Compound  Space group  Case  Theory  Remark  Result
Zr2NbIn  P4/mmm  (110) surface, 12.4 Å film  HSE06  -  calculated bandgap 0.00 eV
monoclinic Rb2OsF2Br4  C2/m  sulfur incorporated on the fluorine sublattice (SF), 1 in 8  SevenNet-l3i5 (machine-learned potential)  -  energy of substitution 2.54 eV
orthorhombic Co5Al5Ga  Imm2  -  r2SCAN  -  density ρ 6.226 g/cm^3; mean nearest-neighbor separation 2.423 Å; lattice parameter a 3.998 Å; cell parameter along the b axis 11.98 Å; c lattice constant 5.563 Å; mean bond length at the Ga site for 12-fold coordination 2.629 Å
Hf4TaSe10  P-1  Ti substituting for Hf (site 1 of 2), 1 in 8  HSE06+D3(BJ)  -  density of states within about 0.4 eV of the Fermi energy 0.244 states/eV per atom
hexagonal Ti6ZnAs2  P-62m  (10-10) slab, 17.8 Å film  r2SCAN  -  surface energy 2.02 J/m^2
tetragonal TiAuAl2  P4/mmm  -  rev-vdW-DF2  doubtful: it includes the strain energy of another functional's geometry  ΔEf -0.54 eV/atom
monoclinic Zr4Ir3Co  Pm  -  PBEsol  -  V/N 17.4 Å³ per atom
orthorhombic Au2GaSn2  Cmc21  indium incorporated on the gallium sublattice (InGa), 1 in 6  r2SCAN  -  energy of substitution 0.03 eV
monoclinic Zr3US4Se4  Pm  -  HSE12s  -  magnetic moment per atom 0.17 Bohr magnetons per atom
Cd4Hg4S5Te3  Pm  Zn substituting for Cd (site 1 of 4), 1 in 8  r2SCAN  -  lattice parameter a 7.481 Å; cell parameter along the b axis 4.326 Å; c lattice constant 14.43 Å; doped-site bond distance d_avg, averaged over the 4 nearest neighbours 2.519 Å; ΔV_atom/V_atom -1.386 %
cubic MgZrRhAl  F-43m  silicon incorporated on the aluminum sublattice (SiAl), 1 in 8  r2SCAN  -  lattice parameter a 6.423 Å; doped-site bond distance d_avg, averaged over the 8 nearest neighbours 2.757 Å; ΔV_atom/V_atom -0.329 %
monoclinic Cu2ZnSiO4  C2/m  (010) slab, 7.0 Å film  SCAN+rVV10  doubtful: it includes the strain energy of another functional's geometry  surface energy 1.09 J/m^2
monoclinic Ba2SiO4  P21/m  -  DD-RSH-CAM  -  calculated bandgap 7.87 eV
V2CS  R-3m  -  PBEsol+DMFT  -  maximum dynamically screened moment of a d shell in the paramagnetic state 0.164 μ_B; highest instantaneous on-site magnetic moment of the d electrons 1.790 μ_B; quasiparticle mass enhancement 1.242
Ta2WMn  Fm-3m  (110) surface, 4.4 Å film  r2SCAN  -  surface energy 2.99 J/m^2
tetragonal CaCu2Al2  I4/mmm  gallium incorporated on the aluminum sublattice (GaAl), 1 in 10  LDA  -  density of states within about 0.4 eV of the Fermi energy 0.484 states/eV per atom